{"formula": "clean Ru(0001)", "case": "3-hexyne adsorbed, slab cell with a surface area of 1.01 nm²", "xc": "transition-state theory on rev-vdW-DF2//r²SCAN+rVV10", "remark": "this method missed its lab check on desorption", "activation energy of non-dissociative desorption at 250 °C (Arrhenius) [eV]": 3.20, "base-10 logarithm of the rate constant for desorption of the intact molecule in s⁻¹ at 150 °C": -19.3, "base-10 logarithm of the rate constant for desorption of the intact molecule in s⁻¹ at 250 °C": -12.0, "base-10 logarithm of the rate constant for desorption of the intact molecule in s⁻¹ at 350 °C": -7.1, "base-10 logarithm of the rate constant for desorption of the intact molecule in s⁻¹ at 450 °C": -3.5}
{"formula": "monoclinic ZrO2(-111), hydroxylated (4.5 bridging OH per nm²)", "case": "tricarbonyl(trimethylenemethane)ruthenium adsorbed on a full inhibitor layer of butanal (bound by butanal + H* → C4H9O*; 3.0 per nm²), slab cell with a surface area of 1.33 nm²", "xc": "transition-state theory on HSE06-D3(BJ)//r²SCAN+rVV10", "remark": "not checked against measurements; with estimated vibrations", "activation energy of non-dissociative desorption at 250 °C (Arrhenius) [eV]": 0.51, "base-10 logarithm of the rate constant for desorption of the intact molecule in s⁻¹ at 150 °C": 11.5, "base-10 logarithm of the rate constant for desorption of the intact molecule in s⁻¹ at 250 °C": 12.6}
{"formula": "amorphous Ta2O5 surface with an OH density of 4.7 nm⁻²", "case": "MoO2Br2 adsorbed, slab cell with a surface area of 1.27 nm²", "xc": "transition-state theory on ωB97M-V//r²SCAN+rVV10", "remark": "not checked against measurements; includes a surface proton's move; one patch of a glass that a learned potential made; the slab has a lower form", "activation energy of non-dissociative desorption at 250 °C (Arrhenius) [eV]": 1.32, "base-10 logarithm of the rate constant for desorption of the intact molecule in s⁻¹ at 150 °C": 2.8, "base-10 logarithm of the rate constant for desorption of the intact molecule in s⁻¹ at 250 °C": 5.8, "base-10 logarithm of the rate constant for desorption of the intact molecule in s⁻¹ at 350 °C": 7.8, "base-10 logarithm of the rate constant for desorption of the intact molecule in s⁻¹ at 450 °C": 9.3}
{"formula": "amorphous Al2O3 surface with an OH density of 7.2 nm⁻²", "case": "MoCl5 adsorbed on a full inhibitor layer of butyl(dimethylamino)dimethylsilane (bound by SiMe2(nBu)(NMe2) + H* → SiC6H15* + C2H7N; 2.7 per nm²), slab cell with a surface area of 1.11 nm²", "xc": "transition-state theory on optB88-vdW//r²SCAN+rVV10", "remark": "not checked against measurements; one patch of a glass that a learned potential made; the slab has a lower form; with estimated vibrations", "activation energy of non-dissociative desorption at 400 °C (Arrhenius) [eV]": 0.68, "base-10 logarithm of the rate constant for desorption of the intact molecule in s⁻¹ at 250 °C": 9.9, "base-10 logarithm of the rate constant for desorption of the intact molecule in s⁻¹ at 400 °C": 11.4, "base-10 logarithm of the rate constant for desorption of the intact molecule in s⁻¹ at 550 °C": 12.3}
{"formula": "amorphous SiO2 surface with an OH density of 4.1 nm⁻²", "case": "HfCl4 adsorbed on a full inhibitor layer of (3-aminopropyl)triethoxysilane (bound by APTES + H* → SiC7H18NO2* + C2H6O; 1.4 per nm²), slab cell with a surface area of 1.45 nm²", "xc": "transition-state theory on optB88-vdW//r²SCAN+rVV10", "remark": "not checked against measurements; one patch of a glass that a learned potential made; the slab has a lower form; with estimated vibrations", "activation energy of non-dissociative desorption at 250 °C (Arrhenius) [eV]": 0.88, "base-10 logarithm of the rate constant for desorption of the intact molecule in s⁻¹ at 150 °C": 7.5, "base-10 logarithm of the rate constant for desorption of the intact molecule in s⁻¹ at 250 °C": 9.5, "base-10 logarithm of the rate constant for desorption of the intact molecule in s⁻¹ at 350 °C": 10.8}
{"formula": "β-Si3N4(0001) surface with OH and NH densities of 6.0 and 6.0 nm⁻², respectively", "case": "dimethylbis(methylcyclopentadienyl)hafnium adsorbed, slab cell with a surface area of 1.50 nm²", "xc": "transition-state theory on HSE06-D3(BJ)//r²SCAN+rVV10", "remark": "not checked against measurements; the slab has a lower form", "activation energy of non-dissociative desorption at 250 °C (Arrhenius) [eV]": 0.73, "base-10 logarithm of the rate constant for desorption of the intact molecule in s⁻¹ at 150 °C": 9.2, "base-10 logarithm of the rate constant for desorption of the intact molecule in s⁻¹ at 250 °C": 10.9, "base-10 logarithm of the rate constant for desorption of the intact molecule in s⁻¹ at 350 °C": 12.0, "base-10 logarithm of the rate constant for desorption of the intact molecule in s⁻¹ at 450 °C": 12.8}
{"formula": "bare Cu(111)", "case": "tricarbonyl(trimethylenemethane)ruthenium adsorbed on a full inhibitor layer of acetylacetone (enol) (bound by Hacac → C5H7O2* + ½ H2; 2.7 per nm²), less one molecule per cell,, 1.48 nm² cell", "xc": "transition-state theory on r²SCAN+rVV10", "remark": "not checked against measurements; the inhibitors move aside, over an unknown barrier; with estimated vibrations", "activation energy of non-dissociative desorption at 250 °C (Arrhenius) [eV]": 1.12, "log10 A (s⁻¹), molecular desorption, 250 °C": 17.6, "base-10 logarithm of the rate constant for desorption of the intact molecule in s⁻¹ at 150 °C": 4.2, "base-10 logarithm of the rate constant for desorption of the intact molecule in s⁻¹ at 250 °C": 6.8, "base-10 logarithm of the rate constant for desorption of the intact molecule in s⁻¹ at 350 °C": 8.5}
{"formula": "clean W(110)", "case": "bis(acetylacetonato)dioxomolybdenum adsorbed on a full inhibitor layer of aniline (bound by aniline → C6H6N* + ½ H2; 2.0 per nm²), slab cell with a surface area of 1.48 nm²", "xc": "transition-state theory on r²SCAN+rVV10", "remark": "not checked against measurements; with estimated vibrations", "activation energy of non-dissociative desorption at 250 °C (Arrhenius) [eV]": 4.69, "log10 A (s⁻¹), molecular desorption, 250 °C": 22.9, "base-10 logarithm of the rate constant for desorption of the intact molecule in s⁻¹ at 150 °C": -33.0, "base-10 logarithm of the rate constant for desorption of the intact molecule in s⁻¹ at 250 °C": -22.3, "base-10 logarithm of the rate constant for desorption of the intact molecule in s⁻¹ at 350 °C": -15.1}
{"formula": "amorphous TiO2 surface with an OH density of 4.1 nm⁻²", "case": "bis(ethylcyclopentadienyl)ruthenium adsorbed on a full inhibitor layer of (dimethylamino)trimethylsilane (bound by SiMe3(NMe2) + H* → SiC3H9* + C2H7N; 3.4 per nm²), slab cell with a surface area of 1.46 nm²", "xc": "transition-state theory on optB88-vdW//r²SCAN+rVV10", "remark": "not checked against measurements; one patch of a glass that a learned potential made; with estimated vibrations", "activation energy of non-dissociative desorption at 250 °C (Arrhenius) [eV]": 0.86, "base-10 logarithm of the rate constant for desorption of the intact molecule in s⁻¹ at 150 °C": 8.0, "base-10 logarithm of the rate constant for desorption of the intact molecule in s⁻¹ at 250 °C": 10.0, "base-10 logarithm of the rate constant for desorption of the intact molecule in s⁻¹ at 350 °C": 11.3}
{"formula": "clean Pt(111)", "case": "MoCl5 adsorbed on a full inhibitor layer of acetic acid (bound by AcOH → C2H3O2* + ½ H2; 7.2 per nm²), less one molecule per cell,, slab cell with a surface area of 1.67 nm²", "xc": "transition-state theory on r²SCAN+rVV10", "remark": "not checked against measurements; each molecule is taken to wait as the bound ion; the adsorbed precursor is ionized, so this holds only at about one per cell; with estimated vibrations", "activation energy of non-dissociative desorption at 400 °C (Arrhenius) [eV]": 1.49, "log10 A (s⁻¹), molecular desorption, 400 °C": 16.8, "base-10 logarithm of the rate constant for desorption of the intact molecule in s⁻¹ at 250 °C": 2.4, "base-10 logarithm of the rate constant for desorption of the intact molecule in s⁻¹ at 400 °C": 5.7, "base-10 logarithm of the rate constant for desorption of the intact molecule in s⁻¹ at 550 °C": 7.7}
{"formula": "amorphous HfO2 surface with an OH density of 6.7 nm⁻²", "case": "tetrakis(ethylmethylamido)hafnium adsorbed on a full inhibitor layer of trimethoxy(propyl)silane (bound by Si(nPr)(OMe)3 + H* → SiC5H13O2* + CH4O; 2.5 per nm²), less one molecule per cell,, slab cell with a surface area of 1.19 nm²", "xc": "transition-state theory on HSE06-D3(BJ)//r²SCAN+rVV10", "remark": "not checked against measurements; crowded by its periodic images; one patch of a glass that a learned potential made; with estimated vibrations", "activation energy of non-dissociative desorption at 250 °C (Arrhenius) [eV]": 0.96, "base-10 logarithm of the rate constant for desorption of the intact molecule in s⁻¹ at 150 °C": 8.9, "base-10 logarithm of the rate constant for desorption of the intact molecule in s⁻¹ at 250 °C": 11.2, "base-10 logarithm of the rate constant for desorption of the intact molecule in s⁻¹ at 350 °C": 12.6}
{"formula": "native cobalt oxide, modelled as wurtzite CoO(0001) with 5.7 bridging OH/nm²", "case": "tetrakis(dimethylamido)hafnium adsorbed on a full inhibitor layer of acetic acid (bound by AcOH + OH* → C2H3O2* + H2O; 5.7 per nm²), less one molecule per cell,, slab cell with a surface area of 1.40 nm²", "xc": "transition-state theory on r²SCAN+rVV10", "remark": "not checked against measurements; with estimated vibrations", "activation energy of non-dissociative desorption at 250 °C (Arrhenius) [eV]": 0.72, "log10 A (s⁻¹), molecular desorption, 250 °C": 19.1, "base-10 logarithm of the rate constant for desorption of the intact molecule in s⁻¹ at 150 °C": 10.5, "base-10 logarithm of the rate constant for desorption of the intact molecule in s⁻¹ at 250 °C": 12.1}
{"formula": "Cu2O(100) with 5.6 bridging OH per nm² (a model of copper's native oxide)", "case": "tetrakis(dimethylamido)hafnium adsorbed on a full inhibitor layer of aniline (bound by aniline + OH* → C6H6N* + H2O; 4.2 per nm²), 1.43 nm² cell", "xc": "transition-state theory on r²SCAN+rVV10", "remark": "not checked against measurements; with estimated vibrations", "activation energy of non-dissociative desorption at 250 °C (Arrhenius) [eV]": 0.63, "log10 A (s⁻¹), molecular desorption, 250 °C": 19.1, "base-10 logarithm of the rate constant for desorption of the intact molecule in s⁻¹ at 150 °C": 11.5, "base-10 logarithm of the rate constant for desorption of the intact molecule in s⁻¹ at 250 °C": 13.0}
{"formula": "bare C54-TiSi2(001)", "case": "Mo(CO)6 adsorbed, 1.57 nm² cell", "xc": "transition-state theory on r²SCAN+rVV10", "remark": "not checked against measurements; includes a rearrangement of the surface; the adsorbed molecule has a nearly broken bond; the slab has a lower form", "activation energy of non-dissociative desorption at 250 °C (Arrhenius) [eV]": 3.12, "log10 A (s⁻¹), molecular desorption, 250 °C": 20.3, "base-10 logarithm of the rate constant for desorption of the intact molecule in s⁻¹ at 150 °C": -16.9, "base-10 logarithm of the rate constant for desorption of the intact molecule in s⁻¹ at 250 °C": -9.8, "base-10 logarithm of the rate constant for desorption of the intact molecule in s⁻¹ at 350 °C": -5.0, "base-10 logarithm of the rate constant for desorption of the intact molecule in s⁻¹ at 450 °C": -1.6}
{"formula": "clean Mo(110)", "case": "MoO2Br2 adsorbed on a full inhibitor layer of acetic acid (bound by AcOH → C2H3O* + O* + ½ H2; 3.9 per nm²), less one molecule per cell,, slab cell with a surface area of 1.54 nm²", "xc": "transition-state theory on optB88-vdW//r²SCAN+rVV10", "remark": "not checked against measurements; with estimated vibrations", "activation energy of non-dissociative desorption at 400 °C (Arrhenius) [eV]": 2.68, "base-10 logarithm of the rate constant for desorption of the intact molecule in s⁻¹ at 250 °C": -7.6, "base-10 logarithm of the rate constant for desorption of the intact molecule in s⁻¹ at 400 °C": -1.9, "base-10 logarithm of the rate constant for desorption of the intact molecule in s⁻¹ at 550 °C": 1.8}
{"formula": "TiN(111) covered by a complete O layer continuing the N sublattice, with H on one third of the O atoms", "case": "bis(ethylcyclopentadienyl)ruthenium adsorbed on a full inhibitor layer of trimethoxy(propyl)silane (bound by Si(nPr)(OMe)3 + H* → SiC5H13O2* + CH4O; 1.8 per nm²), slab cell with a surface area of 1.62 nm²", "xc": "transition-state theory on rev-vdW-DF2//r²SCAN+rVV10", "remark": "not checked against measurements; with estimated vibrations", "activation energy of non-dissociative desorption at 250 °C (Arrhenius) [eV]": 0.58, "base-10 logarithm of the rate constant for desorption of the intact molecule in s⁻¹ at 150 °C": 11.3, "base-10 logarithm of the rate constant for desorption of the intact molecule in s⁻¹ at 250 °C": 12.7}
{"formula": "amorphous InGaZnO4 with 6.9 OH per nm²", "case": "butanethiol adsorbed, 1.16 nm² cell", "xc": "transition-state theory on rev-vdW-DF2//r²SCAN+rVV10", "remark": "not checked against measurements; one patch of a glass that a learned potential made; the slab has a lower form", "activation energy of non-dissociative desorption at 250 °C (Arrhenius) [eV]": 0.73, "base-10 logarithm of the rate constant for desorption of the intact molecule in s⁻¹ at 150 °C": 9.3, "base-10 logarithm of the rate constant for desorption of the intact molecule in s⁻¹ at 250 °C": 11.0, "base-10 logarithm of the rate constant for desorption of the intact molecule in s⁻¹ at 350 °C": 12.1, "base-10 logarithm of the rate constant for desorption of the intact molecule in s⁻¹ at 450 °C": 12.9}
{"formula": "bare tetragonal W2N(001), of the β-Mo2N type", "case": "(dimethylamino)trimethylsilane adsorbed, slab cell with a surface area of 1.46 nm²", "xc": "transition-state theory on r²SCAN+rVV10", "remark": "not checked against measurements; the slab has a lower form", "activation energy of non-dissociative desorption at 250 °C (Arrhenius) [eV]": 1.69, "log10 A (s⁻¹), molecular desorption, 250 °C": 19.9, "base-10 logarithm of the rate constant for desorption of the intact molecule in s⁻¹ at 150 °C": -0.3, "base-10 logarithm of the rate constant for desorption of the intact molecule in s⁻¹ at 250 °C": 3.6, "base-10 logarithm of the rate constant for desorption of the intact molecule in s⁻¹ at 350 °C": 6.2, "base-10 logarithm of the rate constant for desorption of the intact molecule in s⁻¹ at 450 °C": 8.1}